Calculated properties

Within r²SCAN+rVV10, the polar Pca2₁ phase of Hf0.5Zr0.5O2 with 6.25 cat.% Tb and compensating vacancies on 1.56% of O sites (σ = 0, single SQS configuration, Hf15Zr15Tb2O63) is found to have a mean Bader charge of Tb of 2.19 e, a mean Bader charge of Hf of 2.73 e, a mean Bader charge of Zr of 2.69 e and a mean Bader charge of O of -1.36 e.